First-principles data

monoclinic W4NbTa2 (Cm, No. 8)
functional: vdW-DF-cx
density of states within about 0.4 eV of the Fermi level: 0.651 states/eV per atom

orthorhombic SnGa3Ni4Sr2 (C222, No. 21), Al(Ga) center (4-fold site), 1/9 substitution
functional: DFT (LDA)
density of states within about 0.4 eV of the Fermi level: 0.592 states/eV per atom

tetragonal Pd2Ca2Sr (P4/mbm, No. 127), neutral V(Pd) center, supercell size: 30 atoms
functional: r²SCAN+D3(BJ)
density of states within about 0.4 eV of the Fermi level: 0.455 states/eV per atom

tetragonal InPd4Y5 (P4/mmm, No. 123), Ca(Y) center (14-fold site), 1/20 substitution
functional: hybrid DFT (HSE06)
density of states within about 0.4 eV of the Fermi level: 0.499 states/eV per atom

cubic SnPd7 (Fm-3m, No. 225), Al(Sn) center, 1/4 substitution
functional: revTPSS
density of states within about 0.4 eV of the Fermi level: 1.136 states/eV per atom

cubic InIrY4 (F-43m, No. 216), Rh(Ir) center, 1/4 substitution
functional: DFT (LDA)
density of states within about 0.4 eV of the Fermi level: 0.882 states/eV per atom

NbZn2Ga (P4/mmm), Ge substituting for Ga, 1 in 8
functional: DFT (r2SCAN)
density of states within about 0.4 eV of the Fermi level: 0.216 states/eV per atom

1T-platinum(IV) selenide (P-3m1, No. 164)
functional: r²SCAN+rVV10
remark: doubtful
density of states within about 0.4 eV of the Fermi level: 0.231 states/eV per atom